Simulation summary

r2SCAN+rVV10 run on Pd₄Pt₃Co (C2/m) finished: density of states within about 0.2 eV of the Fermi level = 1.050 states/eV per atom, spin polarisation near the Fermi level = -31.92 %, largest spin moment on one atom = 2.309 μB
r2SCANh run on Ga₂O₃ (Pnma) finished: computed band gap = 3.11 eV [experiment: Ga2O3 (monoclinic, C2/m): band gap = 4.9 eV]
r2SCAN run on GePbC2 (P3m1) finished: density = 8.184 g/cm³, mean distance to the nearest neighbour = 2.009 Å, lattice constant a = 3.297 Å, lattice constant c = 26.19 Å, mean distance from the Pb site to its first shell of neighbours = 2.227 Å
LAK run on NbVO₄ (Cmmm) (remark: doubtful: it includes the strain energy of another functional's geometry) finished: energy of formation = -2.79 eV per atom